Formula  Space group  System  Theory  Remark  Result  experiment
Mg$_{3}$NiGa$_{3}$  C2/m  (20$\bar{1}$) surface  RPBE  on (20−1), next to Ni  dissociative adsorption barrier of gas-phase H$_{2}$ (RPBE) 0.61 eV; H$_{2}$ dissociation TS energy (RPBE) 0.61 eV; dissociative chemisorption energy of H$_{2}$ with fragments on neighbouring sites at the RPBE level 0.32 eV  -
orthorhombic perovskite BiInO$_{3}$  Pna2$_{1}$  -  r2SCAN, of the electrons alone, at long wavelengths  -  optical anisotropy Δn 0.091; real part of the refractive index 2.335  -
columbite TiO$_{2}$  -  neutral missing oxygen atom  r2SCAN  -  change in net magnetic moment per vacancy 1.94 μB  -
rock-salt ThN  -  (100) surface  r2SCAN  -  adsorption energy E$_{ads}$ of H at the r2SCAN level -0.65 eV; adsorption energy E$_{ads}$ of S at the r2SCAN level -2.86 eV; difference in adsorption energies (H minus S) at the r²SCAN level 2.21 eV  -
BiRuSb$_{14}$Te$_{24}$  Cm  -  r2SCAN+rVV10  -  magnetic moment per atom 0.00 μ_B/atom  -
KMgBi  P4/nmm  -  r2SCAN, harmonic  -  softest optical mode frequency at the Γ point (r2SCAN, negative for an unstable mode) 58 cm^-1; ω$_{max}$(Γ) (r2SCAN, no LO-TO splitting) 252 cm^-1; lowest wavenumber of the cell-doubling phonons calculated with r2SCAN (negative if imaginary) 20 cm^-1; largest imaginary phonon frequency (r2SCAN, given as negative, 0 if none) 0 cm^-1; maximum phonon frequency (r2SCAN) 257 cm^-1; average phonon frequency ⟨ω⟩ calculated with r2SCAN 121 cm^-1  -
SmPdGa  Pnma  (101) surface  r2SCAN  on (101), with the saddle 0.60 eV below the gas  H$_{2}$S dissociation barrier starting from the gas-phase molecule at the r2SCAN level 0.00 eV  -
GaRuO$_{4}$  P2$_{1}$/c  -  r2SCAN  the crystal is unstable  energy required to liberate one O$_{2}$ molecule 0.02 eV per molecule  -
MnF2  Fm-3m  -  r2SCAN  -  theoretical lowest direct bandgap 3.46 eV  MnF2 (rutile, P42/mnm): band gap 9.0 eV
Ag$_{3}$GeS$_{4}$  I$\bar{4}$2m  -  r2SCANh  -  density 4.87 g/cm^3; E$_{hull}$ (compound itself excluded from the hull) 63 meV/atom  -
SmIrIn  P$\bar{6}$2m  -  r2SCAN  4f moments left out  magnetic moment per atom 0.00 μ_B/atom  -
Cd$_{2}$SnSiAs$_{4}$  I$\bar{4}$  substitutional molybdenum impurity at the tin site  the study of a defect in HSE06 (with r2SCAN+rVV10's lattice and size correction)  -  donor level below the CBM (HSE06) 0.64 eV; min(E$_{T}$ − E$_{V}$, E$_{C}$ − E$_{T}$) for the deepest defect level in HSE06 0.28 eV  -
TlVO3  Pbcm  -  an optimally tuned hybrid (PBE-based, with a spin-orbit correction)  -  offset of the lowest direct gap above the band gap, calculated with the optimally tuned hybrid 0.06 eV  -
Ag$_{2}$HgGeSe$_{3}$S  Pmn2$_{1}$  -  r2SCAN+rVV10  -  magnetic moment per atom 0.00 μ_B/atom  -
Ta$_{3}$O$_{2}$  Aem2  -  r2SCAN  -  formation energy per atom -1.67 eV/atom  -
Rb$_{24}$Pb$_{7}$AsF$_{48}$  P1  -  HSE06  -  theoretical electronic band gap 1.41 eV  -